{"formula": "ordered Mo0.5W0.5O3", "sg": "P-1", "xc": "PBE+rVV10L+U", "ΔH_mix relative to WO3 (P21/c) and MoO3 (P21/c) [meV atom⁻¹]": 4.938}